DFT results

Formula  Space group  System  Theory  Remark  Surface energy [J/m2]
Mg3SeTe2  P63mc  (10-10) surface, 3.9 Å film  MACE-MPA-0 (machine-learned potential)  -  0.26
MgW  Cmmm  (100)-oriented surface, 8.4 Å thin film  LDA  doubtful: it includes the strain energy of another functional's geometry  2.20
sodium tetrathioarsenate  P4̄2₁c  (001)-oriented surface, 14.4 Å thin film  rev-vdW-DF2  doubtful: it includes the strain energy of another functional's geometry  0.41
BiGa₂P  R3m  (112̄0)-oriented surface, 4.2 Å thin film  AM05  doubtful: it includes the strain energy of another functional's geometry  0.31
NiRuSi₄  P4/mmm  (101)-oriented surface, 15.9 Å thin film  r²SCAN  doubtful: the cells may differ in a second way, such as a distortion that only some of them made, so their differences needn't come from the stated change  1.18
NbW₄  I4/mmm  (110)-oriented surface, 6.7 Å thin film  GGA-PBEsol  -  3.49
matlockite-type barium hydride chloride  -  (100)-oriented surface, 11.1 Å thin film  GGA-PBE  -  0.41
Ga₃Ru  P4₂/mnm  (100)-oriented surface, 16.0 Å thin film  LDA  -  2.20
calcium magnesium silicide  Pnma  (001)-oriented surface, 16.5 Å thin film  PW91  doubtful: it includes the strain energy of another functional's geometry  0.86
AlN₃Sc₂  I4/mmm  (001)-oriented surface, 19.6 Å thin film  r²SCAN  -  1.07
Al₃AsP₂  P3m1  (112̄0)-oriented surface, 7.8 Å thin film  MACE-MPA-0 (machine-learned potential)  -  0.75
GeMoSi₅W₂  Cm  (010)-oriented surface, 6.8 Å thin film  r²SCAN  doubtful: it includes the strain energy of another functional's geometry  2.28